Calculated properties

Calculations on the Mn-Fe-Co compound MnFeCo$_2$ in Fm$\bar{3}$m with r²SCAN yield a shear modulus G of 125 GPa and a Young's modulus E of 310 GPa. Calculations on Li2NiZrO4 in I-4m2 with r²SCAN yield a shear modulus G of 98 GPa and a Young's modulus E of 239 GPa. With r²SCAN, we obtain for the Ni-In-Sn compound NiInSn$_2$ in P4/nmm a shear modulus G of 43 GPa and a Young's modulus E of 108 GPa. With PBE, we obtain for Tm3Au4 in R-3 a shear modulus G of 30.3 GPa and a Young's modulus E of 82 GPa. With r²SCAN, we obtain for tantalum vanadium tungsten nitride (Ta$_2$VWN$_6$) in Pmm2 a shear modulus G of 183 GPa and a Young's modulus E of 464 GPa. With r²SCAN, we obtain for ZrNiGe in Pnma a shear modulus G of 90 GPa and a Young's modulus E of 228 GPa. With r²SCAN, we obtain for Zr$_2$PTe$_2$ in R$\bar{3}$m a shear modulus G of 23 GPa and a Young's modulus E of 56 GPa. Calculations on YPS in Pnma with r2SCAN+rVV10 yield a shear modulus G of 58 GPa and a Young's modulus E of 144 GPa. With r2SCAN+rVV10, we obtain for yttrium silver telluride (YAgTe$_2$) in P$\bar{4}$2$_1$m a shear modulus G of 23 GPa and a Young's modulus E of 59 GPa. With r2SCAN+rVV10, we obtain for sodium beryllium arsenide (NaBeAs) in P6$_3$/mmc a shear modulus G of 39 GPa and a Young's modulus E of 92 GPa. Calculations on titanium manganese silicide (TiMn$_2$Si$_6$) in C222 (non-spin-polarized) with r²SCAN yield a shear modulus G of 149 GPa and a Young's modulus E of 354 GPa. With PBE, we obtain for scandium iron carbide (Sc$_3$FeC$_4$) in Immm a shear modulus G of 122 GPa and a Young's modulus E of 298 GPa. Calculations on magnesium rhodium palladium antimonide (MgRhPdSb) in F$\bar{4}$3m (non-spin-polarized) with r²SCAN yield a shear modulus G of 32 GPa and a Young's modulus E of 88 GPa. With r²SCAN, we obtain for the Sc-Ni-Sn compound ScNi$_4$Sn in F$\bar{4}$3m a shear modulus G of 66 GPa and a Young's modulus E of 175 GPa. With r2SCAN+U, we obtain for CsFe(SO$_4$)$_2$ in P$\bar{3}$ a shear modulus G of 23 GPa and a Young's modulus E of 54 GPa. Calculations on chromium boride (Cr$_3$B$_2$) in P4/mbm with PBE yield a shear modulus G of 202 GPa and a Young's modulus E of 496 GPa. With r2SCAN+rVV10, we obtain for KNaAs$_2$Te$_2$O$_{12}$ in P2 a shear modulus G of 37.3 GPa and a Young's modulus E of 95.3 GPa. Calculations on americium chromium boride (AmCrB$_4$) in Cmmm with r²SCAN yield a shear modulus G of 185 GPa and a Young's modulus E of 415 GPa. Calculations on the Na-Sr-Ni compound NaSr$_2$Ni$_3$ in P6$_3$/mmc with r²SCAN yield a shear modulus G of 13 GPa and a Young's modulus E of 34 GPa. Calculations on TlCa$_2$SbTe$_4$ in Cmmm with r²SCAN yield a shear modulus G of 22.6 GPa and a Young's modulus E of 56 GPa. Calculations on Pt2HgZn in P4/mmm with r²SCAN yield a shear modulus G of 45 GPa and a Young's modulus E of 125 GPa. With r2SCAN+rVV10, we obtain for Rb2V2O3S2 in C2/m a shear modulus G of 28 GPa and a Young's modulus E of 72 GPa. Calculations on Hf$_2$Ta$_3$C$_3$N$_2$ in I4/mmm with r²SCAN yield a shear modulus G of 200 GPa and a Young's modulus E of 491 GPa. With r²SCAN, we obtain for PbCdTi2O6 in P-3 a shear modulus G of 27 GPa and a Young's modulus E of 68 GPa.